First-principles data

Compound  Space group  Functional  Remark  Result
Li4NCl  R-3m  r2SCAN  -  maximum phonon frequency 715 cm-1; highest zone-centre LO frequency 709 cm-1; phonon band centre 346 cm-1; Debye temperature θD from the average phonon frequency 664 K; widest phononic band gap 0 cm-1; zero-point vibrational energy (ZPVE) 64.3 meV/atom
GaCdAsS  R3m  r2SCAN  -  maximum phonon frequency 355 cm-1; highest zone-centre LO frequency 355 cm-1; phonon band centre 178 cm-1; Debye temperature θD from the average phonon frequency 341 K; widest phononic band gap 15 cm-1; zero-point vibrational energy (ZPVE) 33.1 meV/atom
Tb(HCO2)3  R3m  r2SCAN  -  maximum phonon frequency 3067 cm-1; phonon band centre 839 cm-1; Debye temperature θD from the average phonon frequency 1610 K; widest phononic band gap 1360 cm-1; zero-point vibrational energy (ZPVE) 156.1 meV/atom; specific heat cv at 298 K 0.590 kJ/(kg K)
double perovskite WCoBa2O6  -  r2SCAN+U  -  maximum phonon frequency 812 cm-1; phonon band centre 305 cm-1; Debye temperature θD from the average phonon frequency 585 K; widest phononic band gap 83 cm-1; zero-point vibrational energy (ZPVE) 56.7 meV/atom; specific heat cv at 298 K 0.330 kJ/(kg K)
SnCuTb3S7  P63  r2SCAN  -  maximum phonon frequency 397 cm-1; highest zone-centre LO frequency 397 cm-1; phonon band centre 191 cm-1; Debye temperature θD from the average phonon frequency 367 K; widest phononic band gap 24 cm-1; zero-point vibrational energy (ZPVE) 35.6 meV/atom
CrAuF6  R-3  r2SCAN+U  -  maximum phonon frequency 544 cm-1; highest zone-centre LO frequency 544 cm-1; phonon band centre 284 cm-1; Debye temperature θD from the average phonon frequency 545 K; widest phononic band gap 19 cm-1; zero-point vibrational energy (ZPVE) 52.8 meV/atom
V5S8  C2/m  r2SCAN  may be too low, without LO-TO splitting  maximum phonon frequency 437 cm-1
CdInSbTe  R3m  r2SCAN+rVV10  -  maximum phonon frequency 191 cm-1; highest zone-centre LO frequency 191 cm-1; phonon band centre 109 cm-1; Debye temperature θD from the average phonon frequency 209 K; widest phononic band gap 0 cm-1; zero-point vibrational energy (ZPVE) 20.3 meV/atom
layered antiperovskite Li7O2Br3  I4/mmm  r2SCAN  -  maximum phonon frequency 615 cm-1; highest zone-centre LO frequency 615 cm-1; phonon band centre 275 cm-1; Debye temperature θD from the average phonon frequency 528 K; widest phononic band gap 10 cm-1; zero-point vibrational energy (ZPVE) 51.2 meV/atom
Ca3SeO6  R-3  r2SCAN  -  maximum phonon frequency 708 cm-1; phonon band centre 368 cm-1; Debye temperature θD from the average phonon frequency 706 K; widest phononic band gap 50 cm-1; zero-point vibrational energy (ZPVE) 68.4 meV/atom; specific heat cv at 298 K 0.641 kJ/(kg K)
MnHfAs2O8  I-4m2  r2SCAN+U  -  maximum phonon frequency 959 cm-1; highest zone-centre LO frequency 930 cm-1; phonon band centre 397 cm-1; Debye temperature θD from the average phonon frequency 762 K; widest phononic band gap 230 cm-1; zero-point vibrational energy (ZPVE) 73.9 meV/atom
C8H10N2  P21/c  r2SCAN+rVV10  -  maximum phonon frequency 3092 cm-1; phonon band centre 1233 cm-1; Debye temperature θD from the average phonon frequency 2365 K; widest phononic band gap 788 cm-1; zero-point vibrational energy (ZPVE) 229.3 meV/atom; specific heat cv at 298 K 1.25 kJ/(kg K)
Zr9S2  I41/amd  r2SCAN  -  maximum phonon frequency 358 cm-1; phonon band centre 170 cm-1; Debye temperature θD from the average phonon frequency 326 K; widest phononic band gap 46 cm-1; zero-point vibrational energy (ZPVE) 31.6 meV/atom; specific heat cv at 298 K 0.291 kJ/(kg K)
ErLiGe  P-62m  r2SCAN  may be too low, without LO-TO splitting  maximum phonon frequency 421 cm-1
Cu2HgGeTeSe3  Cm  r2SCAN+rVV10  may be too low, without LO-TO splitting  maximum phonon frequency 266 cm-1
GdSO4Cl  P21/c  r2SCAN  -  maximum phonon frequency 1323 cm-1; highest zone-centre LO frequency 1322 cm-1; phonon band centre 433 cm-1; Debye temperature θD from the average phonon frequency 831 K; widest phononic band gap 329 cm-1; zero-point vibrational energy (ZPVE) 80.6 meV/atom
TiBa2OF6  Cc  r2SCAN  -  maximum phonon frequency 916 cm-1; highest zone-centre LO frequency 912 cm-1; phonon band centre 252 cm-1; Debye temperature θD from the average phonon frequency 484 K; widest phononic band gap 55 cm-1; zero-point vibrational energy (ZPVE) 46.9 meV/atom
CdAg2SiSe3S  Cm  r2SCAN+rVV10  -  maximum phonon frequency 502 cm-1; highest zone-centre LO frequency 502 cm-1; phonon band centre 164 cm-1; Debye temperature θD from the average phonon frequency 315 K; widest phononic band gap 115 cm-1; zero-point vibrational energy (ZPVE) 30.5 meV/atom
Mn2InCr3Se8  R-3m  r2SCAN  -  maximum phonon frequency 278 cm-1; highest zone-centre LO frequency 275 cm-1; phonon band centre 165 cm-1; Debye temperature θD from the average phonon frequency 316 K; widest phononic band gap 0 cm-1; zero-point vibrational energy (ZPVE) 30.6 meV/atom
ZnLiPS4  I-4  r2SCAN  -  maximum phonon frequency 585 cm-1; highest zone-centre LO frequency 585 cm-1; phonon band centre 270 cm-1; Debye temperature θD from the average phonon frequency 517 K; widest phononic band gap 77 cm-1; zero-point vibrational energy (ZPVE) 50.2 meV/atom
Chevrel-phase YMo6S8  R-3  r2SCAN  -  maximum phonon frequency 436 cm-1; phonon band centre 244 cm-1; Debye temperature θD from the average phonon frequency 467 K; widest phononic band gap 51 cm-1; zero-point vibrational energy (ZPVE) 45.3 meV/atom; specific heat cv at 298 K 0.357 kJ/(kg K)
ordered Mg0.25Hg0.75Te  I-42m  r2SCAN+rVV10  -  maximum phonon frequency 259 cm-1; highest zone-centre LO frequency 259 cm-1; phonon band centre 103 cm-1; Debye temperature θD from the average phonon frequency 197 K; widest phononic band gap 103 cm-1; zero-point vibrational energy (ZPVE) 19.1 meV/atom
Cu2SrO4  I41/a  r2SCAN  -  maximum phonon frequency 682 cm-1; highest zone-centre LO frequency 682 cm-1; phonon band centre 357 cm-1; Debye temperature θD from the average phonon frequency 684 K; widest phononic band gap 57 cm-1; zero-point vibrational energy (ZPVE) 66.3 meV/atom
BeCd4Te5  I-4  r2SCAN+rVV10  -  maximum phonon frequency 424 cm-1; highest zone-centre LO frequency 423 cm-1; phonon band centre 134 cm-1; Debye temperature θD from the average phonon frequency 257 K; widest phononic band gap 242 cm-1; zero-point vibrational energy (ZPVE) 24.9 meV/atom